compound & space group & case & functional & remark & result \\
\hline
SiGeCO$_{6}$ & P2, monoclinic & - & DFT (r2SCAN) & doubtful & reciprocal of the direction-averaged inverse hole effective mass 1.701 m₀ \\
CaAl$_{2}$Si$_{2}$ & P$\bar{3}$m1, trigonal & (11$\bar{2}$0)-oriented surface, 6.2 Å film & DFT (LDA) & doubtful: it includes the strain energy of another functional's geometry & γ$_{surf}$ 1.19 J/m² \\
zinc-blende NbN & F-43m & (110) surface, 16.8 Å film & DFT-PBE & - & mean nearest-neighbour distance 2.017 angstrom; film thickness (nucleus to nucleus) 15.37 angstrom; separation of the closest pair of atoms 1.943 angstrom \\
PtSeTe & P3m1, trigonal & (11$\bar{2}$0)-oriented surface, 7.8 Å film & DFT (r2SCAN) & doubtful: it includes the strain energy of another functional's geometry & γ$_{surf}$ 0.94 J/m² \\
ordered In$_{0.4}$Ga$_{0.6}$N & Cm, monoclinic & - & DFT (r2SCAN) & - & lattice constant a 5.753 angstrom; lattice parameter b 3.322 angstrom; unit cell dimension c 13.82 angstrom \\
Au$_{2}$CdHfSn$_{2}$ & R3m, rhombohedral & - & revPBE & doubtful: it includes the strain energy of another functional's geometry & enthalpy of formation -0.17 eV atom⁻¹ \\
RuB2-type OsB$_{2}$ & - & Os-site Fe, 1 in 8 & DFT-PBE & doubtful: it includes the strain energy of another functional's geometry & substitutional energy -0.06 eV \\
CoPt$_{2}$Ni & Pmmm, orthorhombic & (110)-oriented surface, 8.6 Å film & DFT-PBEsol & - & density of states N(E) averaged over approximately E$_{F}$ ± 0.2 eV 1.215 states/eV per atom; spin polarisation near the Fermi level -55.24 %; highest spin magnetic moment among all atomic sites 1.954 μ_B \\